NiMg4Y [#51] by r²SCAN => width of hyperbolic range 0.00 eV, mean interband ε2 from 800 to 2500 nm 42
La4Au2N [I4/mmm] by r²SCAN => width of hyperbolic range 0.00 eV, mean interband ε2 from 800 to 2500 nm 23